Compound, Symmetry, Functional, Lattice parameter along the a axis [Å], Cell parameter along the b axis [Å], Lattice constant c [Å]
monoclinic Ga₄In₂PSb₅, Pm, DFT-PBE, 7.652, 4.406, 10.84